Computed values

We ran DFT-PBEsol on Pt2Co5Ni3 (space group #156) (at a pressure of 20 GPa) and found that its change in volume is -6.826 %. When Ba3Al2GeSi (space group #15) is calculated with PET-OMat-S (machine-learned potential), the transverse speed of sound in a polycrystal is 2.118 km/s and the elastic Debye temperature is 220.5 K. When Ba2AuNiSb2 (space group #187) is calculated with hybrid DFT (HSE06), the bulk modulus is 52 GPa. When CoNi2 (space group #12) is calculated with DFT-PBEsol, the magnetic moment is 0.96 μB/atom.